{"formula": "CoCl₂(ads) on (Al,Co)-terminated CoAl(110) with CH₃(ads) already present at 6.6 nm⁻²", "case": "surface cell area 0.91 nm²", "xc": "rev-vdW-DF2", "remark": "the layer rearranges into a higher form than its reference, and a lower one may exist", "nearest-neighbor distance from adsorbate Co to surface Co [Å]": 2.23, "closest Co(ads)–Al(surf) contact [Å]": 2.41, "closest Cl(ads)–Co(surf) contact [Å]": 2.33, "d_max(Co-Cl) within the adsorbate [Å]": 2.25}